Computed values

Task: estimate the PBEsol result for H incorporated on the O sublattice (next to 2 Nb and 1 V) in VNbO4 [P-42_1m, tetragonal] (12.5% H-doped).
Answer: density of states within about 0.4 eV of the Fermi level 0.412 states/eV per atom, spin polarisation near the Fermi level 41.95 %, net spin moment of the cell 4.989 μB and largest spin moment on one atom 1.921 μB

Q: What does HSE06 give for a neutral B interstitial in Y3In4 [R-3] (28-atom cell)?
A: The density of states within about 0.4 eV of the Fermi level is 0.494 states/eV per atom.

Q: What does PBEsol give for Nb8NiPt3 [C2/m, monoclinic]?
A: The density of states within about 0.4 eV of the Fermi level is 0.785 states/eV per atom, the shear modulus (Hill average) is 72.66 GPa, the Young's modulus (Hill average) is 196.3 GPa, the highest zone-centre vibration of the computed cell is 260.2 cm⁻¹, the energy of mixing from Nb2Pt and Nb2Ni in the Fmmm structure is -1.781 meV/atom and the Poisson's ratio (Hill average) is 0.351.

Q: What does BEEF-vdW give for Mg2ZrIr3 [Cmmm]?
A: The density of states within about 0.4 eV of the Fermi level is 0.306 states/eV per atom.

Task: estimate the vdW-DF-C09 result for neutral C in an interstitial position in AlSnS2 [R-3m, rhombohedral] (supercell size: 28 atoms).
Answer: density of states within about 0.4 eV of the Fermi level 0.134 states/eV per atom

Q: What does PBEsol give for Mn2PdNi9 [P4/mmm, tetragonal]?
A: The density of states within about 0.4 eV of the Fermi level is 1.314 states/eV per atom, the spin polarisation near the Fermi level is -14.48 %, the shear modulus (Hill average) is 98.36 GPa, the Young's modulus (Hill average) is 254.0 GPa, the elastic constant C11 is 280.0 GPa and the elastic constant C12 is 170.1 GPa.

Task: estimate the r2SCAN-L result for Ir3Si [I4/mcm].
Answer: density of states within about 0.4 eV of the Fermi level 0.590 states/eV per atom

Task: estimate the EV93 result for Ba incorporated on the Sr sublattice in Sr2MgPd3Ge4 [C222, orthorhombic] (substitution level 1/6).
Answer: density of states within about 0.4 eV of the Fermi level 0.484 states/eV per atom

Q: What does r²SCAN give for MoWNi4Si6 [Pm, monoclinic]?
A: The density of states within about 0.4 eV of the Fermi level is 0.241 states/eV per atom and the energy of mixing from MoNi2Si3 and WNi2Si3 in the Pmc21 structure is -0.165 meV/atom.

Task: estimate the r²SCAN result for Ni incorporated on the Au sublattice (site 1 of 3) in PtAu3 [Pmm2, orthorhombic] (substitution level 1/24).
Answer: density of states within about 0.4 eV of the Fermi level 0.521 states/eV per atom

Q: What does HSE06 give for Bi incorporated on the Te sublattice in a sheet of Ga2S2Te (substitution level 1/12)?
A: The density of states within about 0.4 eV of the Fermi level is 0.163 states/eV per atom.

Task: estimate the PBEsol result for Ru7B3 [P6_3mc, hexagonal].
Answer: density of states within about 0.4 eV of the Fermi level 0.857 states/eV per atom